Calculated properties

According to r2SCAN+rVV10 on rescaled rev-vdW-DF2 geometries, oxygen interstitial in the subsurface region of θ-CuAl$_{2}$(001) (Al-terminated) (the most weakly bound atom of an adsorbed layer of 5.5 O atoms/nm² (4 per cell), with the others left on the surface, most stable site up to 2.15 Å deep) (remark: the same calculation in rev-vdW-DF2 missed its lab check on pure metals) has an E − E(O on surface) of 1.01 eV.

According to r2SCAN+rVV10 on rescaled rev-vdW-DF2 geometries, subsurface interstitial O under the stepped Ir(211) surface (the most weakly bound atom of an adsorbed layer of 9.6 O atoms/nm² (7 per cell), with the others left on the surface, most stable site up to 2.15 Å deep) (remark: the same calculation in rev-vdW-DF2 missed its lab check on pure metals; metastable, as a structure with another adatom moved lies lower) has an E − E(O on surface) of 1.74 eV.

According to rev-vdW-DF2, subsurface interstitial O under the Si-terminated CoSi2(111) surface (the most weakly bound atom of an adsorbed layer of 10.1 O atoms/nm² (5 per cell), with the others left on the surface, most stable site 2.58 to 5.16 Å deep) (remark: this method missed its lab check on pure metals; the thin clean slab is slightly more stable with its upper planes slid; the layer reconstructs the surface, and other reconstructions may be lower; metastable, as a structure with a displaced host atom lies lower; reference state: metastable, as a structure with a displaced host atom lies lower) has an E − E(O on surface) of 1.36 eV.

At the rev-vdW-DF2 level, subsurface interstitial O under the Ni-terminated δ-Ni2Si(100) surface (axes b < a < c, the most weakly bound atom of an adsorbed layer of 5.7 O atoms/nm² (3 per cell), with the others left on the surface, most stable site 2.15 to 4.3 Å deep) (remark: this method missed its lab check on pure metals; reference state: metastable, as a structure with a displaced host atom lies lower) shows an E − E(O on surface) of 2.22 eV.

At the BEEF-vdW on rescaled rev-vdW-DF2 geometries level, interstitial oxygen just below the silicon-terminated (112) surface of tetragonal WSi$_{2}$ (the most weakly bound atom of an adsorbed layer of 9.7 O atoms/nm² (8 per cell), with the others left on the surface, most stable site 2.15 to 4.3 Å deep) (remark: the same calculation in rev-vdW-DF2 missed its lab check on pure metals; the layer reconstructs the surface, and other reconstructions may be lower) shows an E − E(O on surface) of 4.52 eV.

At the RPBE on rescaled rev-vdW-DF2 geometries level, subsurface interstitial O under the Si-terminated TaSi2(10-12) surface (the most weakly bound atom of an adsorbed layer of 4.9 O atoms/nm² (5 per cell), with the others left on the surface, most stable site up to 2.15 Å deep) (remark: the same calculation in rev-vdW-DF2 missed its lab check on pure metals) shows an E − E(O on surface) of 1.01 eV.

At the BEEF-vdW on rescaled rev-vdW-DF2 geometries level, an interstitial oxygen impurity just beneath the (111) face of rhodium (the most weakly bound atom of an adsorbed layer of 5.3 O atoms/nm² (3 per cell), with the others left on the surface, most stable site up to 2.15 Å deep) (remark: the same calculation in rev-vdW-DF2 missed its lab check on pure metals) shows an E − E(O on surface) of 2.03 eV.

According to rev-vdW-DF2, Al/Co-terminated CoAl(110) with O in a subsurface interstitial position (the most weakly bound atom of an adsorbed layer of 10.3 O atoms/nm² (7 per cell), with the others left on the surface, most stable site up to 2.15 Å deep) (remark: this method missed its lab check on pure metals; metastable, as a structure with another adatom moved lies lower; reference state: magnetic, but relaxed without spin) has an E − E(O on surface) of 1.16 eV.